Computed values

Within BLYP, a (001)-oriented film of ZnMg2O3 (about 13 Å thick ({100} on the underlying cubic axes), with Cd for the outermost Zn) is found to have an ionization energy of 2.67 eV.
Within DFT (r2SCAN), the PdBa2PH(010) surface (P21/m) (6.6 Å film) is found to have an ionization energy of 2.62 eV.
A 2D sheet of Bi2NiF8 (C2/m) (2 layers) was studied in r²SCAN+rVV10 (remark: not the ground state), where its ionization energy equals 7.81 eV.
The (100) surface of KGdPdO3 (C2/m) (6.3 Å film) was studied in HSEsol, where its ionization energy equals 4.22 eV.
Within rSCAN, the wurtzite CuH(11-20) surface (4.2 Å film) is found to have an ionization energy of 4.78 eV.
the GaCrAg2F8(010) surface (Cmmm) (11.4 Å film) was studied in r²SCAN+rVV10, where its ionization energy equals 6.82 eV.
The (100) surface of Cd3Hg2S4Se (I-4m2) (4.2 Å film) was studied in r²SCAN+D3(BJ), where its ionization energy equals 5.71 eV.
the ZrGeO4(110) surface (I41/amd) (9.5 Å film) was studied in r²SCAN+rVV10, where its ionization energy equals 8.10 eV.
the Al3BN2P2(11-20) surface (P3m1) (4.9 Å film) was studied in HSE12s (remark: doubtful: this k-mesh is coarse for a metal), where its ionization energy equals 5.79 eV.
the IrAsTe(010) surface (Pca21) (18.5 Å film) was studied in rev-vdW-DF2, where its ionization energy equals 5.14 eV.
Within hybrid DFT (HSE06), a (10-10)-oriented film of VRbBr3 (about 13 Å thick, with Cs for the outermost Rb) (remark: doubtful: this k-mesh is coarse for a metal) is found to have an ionization energy of 4.24 eV.
Within DFT-PBEsol, the HfSr2Te4(010) surface (Pbam) (13.1 Å film) is found to have an ionization energy of 4.47 eV.
Within vdW-DF3-opt2, a sheet of TiSnPtSe6 (P312) (1 layer) is found to have an ionization energy of 5.81 eV.
the LiC2HO2(010) surface (P-1) (9.4 Å film) was studied in hybrid DFT (HSE06), where its ionization energy equals 7.34 eV.
the RaO(110) surface (Fm-3m) (22.1 Å film) was studied in DFT (r2SCAN), where its ionization energy equals 2.50 eV.
The (100) surface of Pb5SSe3Te (I4mm) (4.3 Å film) was studied in hybrid DFT (HSE06), where its ionization energy equals 5.19 eV.
the CrAsTe(100) surface (Pca21) (6.3 Å film) was studied in hybrid DFT (HSE06), where its ionization energy equals 5.50 eV.
A 2D sheet of PdSeICl (P-1) (1 layer) was studied in hybrid DFT (HSE06), where its ionization energy equals 6.47 eV.
Within DFT (r2SCAN), the HgPb2O2Cl2(010) surface (C2/m) (9.7 Å film) is found to have an ionization energy of 5.96 eV.
A 2D sheet of Bi2Te3 (Pnma) (1 layer) was studied in TM, where its ionization energy equals 5.26 eV. As measured, Bi2Te3 (R-3m) has an ionisation energy of 5.3 eV (photoemission threshold).
the SnMgSb2(110) surface (I-42d) (4.6 Å film) was studied in hybrid DFT (HSE06), where its ionization energy equals 5.49 eV.
the Al2Ga3P4Sb(010) surface (Cm) (3.9 Å film) was studied in HISS, where its ionization energy equals 6.26 eV.
Within DFT-PBEsol, the (010) surface of Sr2GaSbP (P21/m) (8.8 Å film) is found to have an ionization energy of 3.86 eV.
the ZnCd4S3Se2(010) surface (Cm) (6.2 Å film) was studied in vdW-DF-cx, where its ionization energy equals 5.79 eV.